First-principles data

Pd4Pt4In in I4/mmm / DFT (PBEsol) / B0: 225 GPa
InAl3As3Sb in Cm / HSE06 hybrid DFT / calculated energy gap: 1.50 eV
scandium niobate in C2/c / r2SCAN meta-GGA / atomic volume: 11.0 A^3/atom
Mg7TiH16 in Fm-3m, neutral titanium-on-magnesium antisite (site 2 of 2), 24-atom cell / mBEEF / mean density of states in a window of roughly ±0.4 eV centred on EF: 0.088 states/eV per atom / total spin moment ms of the cell: 2.997 Bohr magnetons / highest spin moment of any atom: 1.110 Bohr magnetons